Simulation summary

At the PBEsol level, BaSr3In4P4 [I4mm] shows a crystal density of 4.733 g/cm^3, an average nearest-neighbor distance of 2.662 Å, a unit cell dimension a of 6.132 Å, a cell parameter along the c axis of 18.35 Å, an average bond length from Sr to its 5 closest atoms of 3.066 Å and an average bond length from Ba to its 5 closest atoms of 3.076 Å.
According to PBEsol, ZnHf3P [No. 63] has a crystal density of 11.31 g/cm^3, an average nearest-neighbor distance of 2.543 Å, a unit cell dimension a of 3.874 Å, a unit-cell edge length b of 10.26 Å, a cell parameter along the c axis of 9.338 Å and an average bond length from Hf to its 4 closest atoms of 2.626 Å.
At the r2SCAN level, Ga3AlLa3 [No. 44] shows a crystal density of 5.806 g/cm^3, an average nearest-neighbor distance of 2.850 Å, a unit cell dimension a of 4.272 Å, a unit-cell edge length b of 4.555 Å, a cell parameter along the c axis of 19.19 Å and an average bond length from Ga to its 2 closest atoms of 2.555 Å.
According to HSE06, cubic ZrBaO3 has a crystal density of 6.229 g/cm^3, an average nearest-neighbor distance of 2.270 Å and an average bond length from Ba to its 5 closest atoms of 2.965 Å. When it is measured, the density is 6.26 g/cm³ (cubic, theoretical (X-ray) density).
At the r2SCAN level, Ni9LuYMg [No. 160] shows a crystal density of 8.441 g/cm^3, an average nearest-neighbor distance of 2.503 Å, a unit cell dimension a of 4.853 Å, a cell parameter along the c axis of 23.62 Å, an average bond length from Y to its 15 closest atoms of 2.985 Å and an average bond length from Lu to its 15 closest atoms of 2.878 Å.
At the HSE06 level, InTl3Sc4Se8 [No. 166] shows a crystal density of 6.123 g/cm^3, an average nearest-neighbor distance of 2.866 Å, a unit cell dimension a of 7.906 Å, a cell parameter along the c axis of 23.14 Å, an average bond length from In to its 6 closest atoms of 3.277 Å and an average bond length from Tl to its 6 closest atoms of 3.285 Å.
According to r2SCAN, W2Ti3ZrSi4 [No. 38] has a crystal density of 7.755 g/cm^3, an average nearest-neighbor distance of 2.485 Å, a unit cell dimension a of 3.556 Å, a unit-cell edge length b of 9.218 Å, a cell parameter along the c axis of 9.339 Å and an average bond length from Ti to its 6 closest atoms of 2.619 Å.
According to r2SCAN, Mg2CdY3Cu3 [Amm2] has a crystal density of 5.421 g/cm^3, an average nearest-neighbor distance of 2.819 Å, a unit cell dimension a of 3.946 Å, a unit-cell edge length b of 12.90 Å, a cell parameter along the c axis of 7.444 Å and an average bond length from Mg to its 12 closest atoms of 3.100 Å.
At the r2SCAN level, PbSiC2 [Amm2] shows a crystal density of 6.532 g/cm^3, an average nearest-neighbor distance of 1.831 Å and an average bond length from C to its 4 closest atoms of 2.002 Å.
According to r2SCAN, AgNaTe2O7 [No. 74] has a crystal density of 5.990 g/cm^3, an average nearest-neighbor distance of 1.981 Å, a unit cell dimension a of 7.230 Å, a unit-cell edge length b of 10.08 Å, a cell parameter along the c axis of 7.581 Å and an average bond length from Ag to its 2 closest atoms of 2.475 Å.
At the HSE06+D3 level, Bi5AsSb2Se4Te8 [No. 6] shows a crystal density of 7.132 g/cm^3, an average nearest-neighbor distance of 2.904 Å, a unit cell dimension a of 7.363 Å, a unit-cell edge length b of 4.214 Å, a cell parameter along the c axis of 20.41 Å and a β angle of the conventional unit cell of 96.91 deg.
At the r²SCAN+D3(BJ) level, Au2N4TeSe [No. 1] shows a crystal density of 5.674 g/cm^3, an average nearest-neighbor distance of 1.794 Å, a unit cell dimension a of 3.793 Å, a unit-cell edge length b of 6.344 Å, a cell parameter along the c axis of 8.082 Å and an average bond length from Te to its 3 closest atoms of 2.608 Å.
According to HSE06, Si3GeO8 [No. 81] has a crystal density of 2.530 g/cm^3, an average nearest-neighbor distance of 1.623 Å, a unit cell dimension a of 5.016 Å, a cell parameter along the c axis of 7.431 Å, an average bond length from Si to its 4 closest atoms of 1.614 Å and an average bond length from Ge to its 4 closest atoms of 1.722 Å.
According to r2SCAN, IrCoTa2Ge2 [No. 35] has a crystal density of 12.07 g/cm^3, an average nearest-neighbor distance of 2.507 Å, a unit cell dimension a of 8.333 Å, a unit-cell edge length b of 8.398 Å, a cell parameter along the c axis of 5.965 Å and an average bond length from Co to its 8 closest atoms of 2.527 Å.
At the HSE06 level, Fr5BrClI3 [No. 8] shows a crystal density of 4.687 g/cm^3, an average nearest-neighbor distance of 3.770 Å, a unit cell dimension a of 18.03 Å, a unit-cell edge length b of 5.458 Å, a cell parameter along the c axis of 13.33 Å and a β angle of the conventional unit cell of 119.5 deg.
According to PBEsol, Al2Cu7Co [No. 6] has a crystal density of 7.774 g/cm^3, an average nearest-neighbor distance of 2.482 Å, a unit cell dimension a of 4.524 Å, a unit-cell edge length b of 2.599 Å, a cell parameter along the c axis of 10.25 Å and a β angle of the conventional unit cell of 98.69 deg.
According to HSE06, GaCd2CuS4 [No. 121] has a crystal density of 4.561 g/cm^3, an average nearest-neighbor distance of 2.368 Å, a unit cell dimension a of 5.606 Å, a cell parameter along the c axis of 11.27 Å and an average bond length from S to its 4 closest atoms of 2.436 Å.
At the HSE06 level, In2SrO4 [No. 11] shows a crystal density of 6.128 g/cm^3, an average nearest-neighbor distance of 2.209 Å, a unit cell dimension a of 6.287 Å, a unit-cell edge length b of 4.288 Å, a cell parameter along the c axis of 7.811 Å and a β angle of the conventional unit cell of 101.1 deg.
According to HSE06, InAl4AsSb3P [Cm] has a crystal density of 4.253 g/cm^3, an average nearest-neighbor distance of 2.529 Å, a unit cell dimension a of 22.07 Å, a unit-cell edge length b of 4.248 Å, a cell parameter along the c axis of 5.999 Å and a β angle of the conventional unit cell of 105.5 deg.
At the PBEsol level, Co8RhIrRu4 [No. 6] shows a crystal density of 11.67 g/cm^3, an average nearest-neighbor distance of 2.483 Å, a unit cell dimension a of 4.480 Å, a unit-cell edge length b of 2.587 Å, a cell parameter along the c axis of 14.45 Å and a β angle of the conventional unit cell of 95.89 deg.
At the r2SCAN level, Y2Zr2BiSb [Cmcm] shows a crystal density of 7.362 g/cm^3, an average nearest-neighbor distance of 3.091 Å, a unit cell dimension a of 6.088 Å, a unit-cell edge length b of 16.82 Å, a cell parameter along the c axis of 6.089 Å and an average bond length from Sb to its 9 closest atoms of 3.123 Å.
At the HSE06 level, chalcopyrite MgGeSb2 shows a crystal density of 4.515 g/cm^3, an average nearest-neighbor distance of 2.692 Å, a unit cell dimension a of 6.418 Å, a cell parameter along the c axis of 12.16 Å and an average bond length from Sb to its 4 closest atoms of 2.733 Å.
At the r2SCAN level, Cu3Pt6WMo2 [No. 65] shows a crystal density of 16.80 g/cm^3, an average nearest-neighbor distance of 2.686 Å, a unit cell dimension a of 3.915 Å, a unit-cell edge length b of 11.72 Å, a cell parameter along the c axis of 7.482 Å and an average bond length from W to its 12 closest atoms of 2.751 Å.
At the HSE06+D3 level, In8Se7S [No. 160] shows a crystal density of 5.218 g/cm^3, an average nearest-neighbor distance of 2.611 Å, a unit cell dimension a of 8.030 Å, a cell parameter along the c axis of 25.70 Å, an average bond length from S to its 3 closest atoms of 2.537 Å and an average bond length from Se to its 3 closest atoms of 2.639 Å.
At the PBEsol level, Mo3Cr3ZrP4 [No. 187] shows a crystal density of 7.343 g/cm^3, an average nearest-neighbor distance of 2.403 Å, a unit cell dimension a of 7.345 Å, a cell parameter along the c axis of 3.189 Å, an average bond length from Cr to its 4 closest atoms of 2.357 Å and an average bond length from Mo to its 4 closest atoms of 2.399 Å.
At the r2SCAN level, TaMoW2B2 [Cmmm] shows a crystal density of 14.66 g/cm^3, an average nearest-neighbor distance of 2.310 Å, a unit cell dimension a of 7.909 Å, a unit-cell edge length b of 7.932 Å, a cell parameter along the c axis of 4.809 Å and an average bond length from Ta to its 15 closest atoms of 2.806 Å.
At the r2SCAN level, Pb3Mg4Ba4Ge [No. 107] shows a crystal density of 5.643 g/cm^3, an average nearest-neighbor distance of 3.162 Å, a unit cell dimension a of 6.952 Å, a cell parameter along the c axis of 16.33 Å, an average bond length from Pb to its 4 closest atoms of 3.050 Å and an average bond length from Ge to its 4 closest atoms of 2.876 Å.
At the r2SCAN level, In4Cu4Pd4ZrHf3 [No. 215] shows a crystal density of 10.85 g/cm^3, an average nearest-neighbor distance of 2.783 Å, a unit cell dimension a of 6.465 Å, an average bond length from Zr to its 8 closest atoms of 2.830 Å and an average bond length from Hf to its 8 closest atoms of 2.789 Å.
According to r2SCAN, Pd2ZrHfGe2 [No. 8] has a crystal density of 9.874 g/cm^3, an average nearest-neighbor distance of 2.619 Å, an average bond length from Zr to its 14 closest atoms of 3.048 Å and an average bond length from Hf to its 14 closest atoms of 3.037 Å.
At the rev-vdW-DF2 level, ReSn3Se8 [No. 8] shows a crystal density of 6.471 g/cm^3, an average nearest-neighbor distance of 2.613 Å, a unit cell dimension a of 12.01 Å, a unit-cell edge length b of 3.704 Å, a cell parameter along the c axis of 13.57 Å and a β angle of the conventional unit cell of 93.71 deg.
According to r2SCAN, Zr5HfP2As2 [No. 8] has a crystal density of 6.986 g/cm^3, an average nearest-neighbor distance of 2.597 Å, a unit cell dimension a of 12.23 Å, a unit-cell edge length b of 3.613 Å, a cell parameter along the c axis of 9.105 Å and a β angle of the conventional unit cell of 90.37 deg.
At the r2SCAN level, Sr3Al3SiGeNbO14 [No. 143] shows a crystal density of 4.230 g/cm^3, an average nearest-neighbor distance of 1.835 Å, a unit cell dimension a of 8.284 Å, a cell parameter along the c axis of 5.029 Å, an average bond length from Ge to its 4 closest atoms of 1.754 Å and an average bond length from Si to its 4 closest atoms of 1.634 Å.